DFT results

| crystal | system | functional | remark | result |
|---|---|---|---|---|
| vapor-phase elimination of atomic Cl from WF3Cl2 to give WF3Cl | - | ωB97M-V//ωB97X-D3(BJ) | not checked against measurements; a ground state's spin is unsure | bond strength (BDE, 0 K) 3.31 eV |
| gas-phase dissociation RuCpEt(CO)2 → RuCp(CO)2 + C2H5 | - | ωB97M-V//ωB97X-D3(BJ) | not checked against measurements | bond strength (BDE, 0 K) 2.21 eV |
| adsorbed WF6 on bare W(110) | molecular adsorbate, areal density 0.88 nm⁻² | rev-vdW-DF2 | at best metastable, as a reacted form is lower in r2SCAN+rVV10 | shortest bond from adsorbate F to surface W 2.11 Å |
| amorphous indium gallium zinc oxide with an atomic ratio of In:Ga:Zn = 3:1:1 | O atom (bonded to 3 In at 2.11 to 2.17 Å), quenched structure 1, no defects | HSE06 on r2SCAN geometries | such values missed their lab check; a learned potential made the glass | electric quadrupole coupling constant C_Q of the O-17 nucleus 3.97 MHz |